La–Ti co-doped polar o-phase Hf0.5Zr0.5O2 (Pca2_1) with La on 12.5% and Ti on 6.25% of cation sites, compensated by vacancies on 3.12% of O sites, stress-free, one quasi-random Hf13Zr13La4Ti2O62 cell, single domain, axis 1 the long one and 3 along the polarization as counted from fluorite by r2SCAN+rVV10 (remark: functionals disagree widely) → piezoelectric tensor component e33 at fixed internal coordinates 0.45 C/m2, ionic contribution to the piezoelectric coefficient e33 -0.50 C/m2
intermediate in the aqueous cleavage of the Ge-H bond of Ge(SiH3)3-H (a cluster model of SiGe) by NH2O⁻, 3 further explicit waters, etchant at 1 mol/L, associative path; at this point: adduct by ωB97M-V/SMD//B3LYP-D4 → Wiberg bond index (WBI) for the Ge-H bond to the departing group 0.71, IAO net charge q(Ge) of the central atom 0.06 e, intrinsic atomic orbital (IAO) charge of the departing hydrogen -0.25 e, Ge-O WBO (newly formed bond) 0.24